We ran HSE06 on TiSnO4 (titanium tin oxide) (#119) and found that its highest Γ-point phonon frequency of the simulation cell is 830.1 cm-1 and its E_mix (ref. TiO2 and SnO2, both I41/amd) is 41.20 meV/atom.

We ran MACE-MPA-0 (machine-learned potential) on Mg5Gd intermetallic (#10) and found that its highest Γ-point phonon frequency of the simulation cell is 215.9 cm-1.

When MgVO2 (C2/m) (-1% uniaxial strain along [100]) is calculated with MACE-MPA-0+D3(BJ) (machine-learned potential), the highest Γ-point phonon frequency of the simulation cell is 482.1 cm-1, the strain energy per atom is 0.656 meV/atom and the axial stress under uniaxial loading (tensile positive) is -2.018 GPa.

When BaAg2O2 (barium silver oxide) (#141) is calculated with r2SCAN, the highest Γ-point phonon frequency of the simulation cell is 518.4 cm-1.

We ran r2SCAN on ordered Ba0.2Sr0.4Ca0.4O (#12) and found that its highest Γ-point phonon frequency of the simulation cell is 449.5 cm-1 and its E_mix (ref. BaSr4O5 and BaCa4O5, both C2/m) is 14.88 meV/atom.

We ran PBEsol on BeZnTe2 (beryllium zinc telluride) (#115) and found that its highest Γ-point phonon frequency of the simulation cell is 469.8 cm-1 and its E_mix (ref. ZnTe and BeTe, both F-43m) is 18.85 meV/atom.

We ran r2SCAN on TiWSi2O8 (#44) and found that its highest Γ-point phonon frequency of the simulation cell is 901.6 cm-1 and its maximum spin magnetic moment on a single atom is 0.602 Bohr magnetons.

When SrC2-II is calculated with r2SCAN, the highest Γ-point phonon frequency of the simulation cell is 1917 cm-1.

We ran PET-MAD-S 1.6 (machine-learned potential) on ordered Sn0.5Ge0.5Te (#6) and found that its highest Γ-point phonon frequency of the simulation cell is 139.2 cm-1 and its E_mix (ref. GeTe and SnTe, both R3m) is 18.96 meV/atom.

When ZrO2 (P42/nmc) is calculated with r2SCAN, the highest Γ-point phonon frequency of the simulation cell is 646.8 cm-1.

We ran r²SCAN+D3(BJ) on NiAgC4N4 (#63) and found that its highest Γ-point phonon frequency of the simulation cell is 2263 cm-1 and its maximum spin magnetic moment on a single atom is 0.564 Bohr magnetons.

We ran HSE06 on BaSr2S3 (barium strontium sulfide) (#164) and found that its highest Γ-point phonon frequency of the simulation cell is 258.5 cm-1.

When Nb5Pb intermetallic (#10) is calculated with PET-OMat-S (machine-learned potential), the highest Γ-point phonon frequency of the simulation cell is 226.3 cm-1.

When VNi2 intermetallic (#63) (fixed NbNi2 cell) is calculated with MACE-MPA-0 (machine-learned potential), the highest Γ-point phonon frequency of the simulation cell is 193.8 cm-1.

When CaInAlCl4F2 (#5) is calculated with r2SCAN, the highest Γ-point phonon frequency of the simulation cell is 671.5 cm-1 and the E_mix (ref. CaInAlF6 and CaInAlCl6, both P312) is -21.64 meV/atom.

We ran PET-MAD-S 1.6 (machine-learned potential) on Hf3Mo2WN6 (hafnium molybdenum tungsten nitride) (#155) and found that its highest Γ-point phonon frequency of the simulation cell is 540.0 cm-1.